{"compound": "surface reaction CHCHC(CHC)CHCH(ads) + O(ads) → CHCHC(CHC)CHC(ads) + OH(ads) on Ni(111)", "method": "rev-vdW-DF2", "remark": "this method missed its lab check", "transition-state energy relative to the separately adsorbed reactants [eV]": 1.36}
{"compound": "gaseous Rh(CO)(CNMe)⁺", "system": "singlet, cation of: carbonyl(methyl isocyanide)rhodium", "method": "ωB97X-D3(BJ)", "remark": "a ground state's spin is unsure", "shortest Rh–C bond length (central atom to ligand) [Å]": 1.833, "longest centre–ligand distance r_max(Rh–C) [Å]": 1.890, "angle between two Rh–C bonds [°]": 86}